According to r2SCAN, In3AlP2As2 (space group Cm) has a calculated minimum direct energy gap of 0.811 eV.
At the HSE06 level, ordered Sc0.5In0.5N (space group P4/mmm) shows a calculated minimum direct energy gap of 2.088 eV.
At the HSE06@PBE level, Hf2S3O (space group P21) (-1.6% biaxial strain parallel to (100)) shows a calculated minimum direct energy gap of 2.567 eV.
At the LDA level, coccinite (mercuric iodide) (+2.4% biaxial strain parallel to (001)) shows a calculated minimum direct energy gap of 0.816 eV. As measured, unstrained HgI2 (tetragonal (red), P42/nmc) has a band gap of 2.1 eV (single crystal).
At the HSE06 level, Cu3TeS3Cl (space group R3m) (+0.8% biaxial strain parallel to (0001)) shows a calculated minimum direct energy gap of 1.931 eV.
At the HSE06 level, half-Heusler BiNiY (+3% biaxial (001) strain at constant perpendicular cell length) shows a calculated minimum direct energy gap of 0.839 eV.
At the PBEsol level, NbBi2LiO6 (space group Pm) (+1% biaxial strain parallel to (010)) shows a calculated minimum direct energy gap of 2.701 eV.
According to LDA, PbPS3 (space group P21/c) has a calculated minimum direct energy gap of 2.220 eV. In experiments on it, the band gap is 2.57 eV.